Computed values

At the one-shot HSE06 on r2SCAN+rVV10 orbitals and geometries level, a free-standing Hf0.5Zr0.5O2 slab (parent phase: tetragonal P42/nmc, orientation: (101), cation layers: 3) (indexed on a 3.6 × 3.6 × 5.2 Å cell, Hf and Zr in alternate planes, in-plane lattice relaxed, with areas as cut, bare) (remark: not checked against measurements) shows a surface energy σ (mean of both faces) of 0.88 J m-2. At the LDA on r2SCAN+rVV10 geometries level, a free-standing (111) film of 10 cation layers cut from polar orthorhombic (Pca21) HfO2 (polar axis c, with 4 H2O taken up on each face and 1 × (H⁺ taken off on the positive face and H⁺ added on the negative face) per 45 Å² cell) (remark: not checked against measurements) shows a surface energy σ (mean of both faces, relative to the crystal and free H2O at 0 K) of -0.74 J m-2, an energy with respect to the bulk monoclinic (P21/c) phase and isolated H2O at 0 K of -55.6 meV per cation, a parent-crystal ΔE vs. bulk monoclinic (P21/c) of 48.6 meV per cation and a change in total energy per cell when the adsorbate-free film takes up H2O (negative if stabilizing) of -14.615 eV. At the PBEsol on r2SCAN+rVV10 geometries level, a free-standing fluorite (Fm-3m) CeO2(100) slab with 6 cation layers (with 1 HF taken up on each face per 29 Å² cell) (remark: not checked against measurements) shows a surface energy σ (mean of both faces, relative to the crystal and free HF at 0 K) of 0.48 J m-2, an excess energy over bulk cubic fluorite (Fm-3m) and gas-phase HF at 0 K of 146.6 meV per cation and an integral adsorption energy per HF, starting from the uncovered film (negative for exothermic uptake) of -2.132 eV. At the r2SCAN+rVV10 level, a free-standing GeO2(101) thin film (rutile, P42/mnm, 6 cation layers) (2×1 cell, with 1 × (3 O replaced by 2 N) on each face per 46 Å² cell) (remark: not checked against measurements) shows a surface energy σ (mean of both faces, relative to the crystal and free NH3 and H2O at 0 K) of 2.84 J m-2, a ΔE_f with respect to the bulk rutile (P42/mnm) phase and free NH3 and H2O at 0 K of 684.1 meV per cation, a reaction energy per 3 O replaced by 2 N in the bare film, consuming NH3 and releasing H2O (negative if favorable) of 2.240 eV, a magnitude of the vacuum-level offset between the two faces of 0.00 eV and an ionisation energy minus that of the adsorbate-free film (taken from the bulk valence band edge, mean of both sides) of 0.48 eV.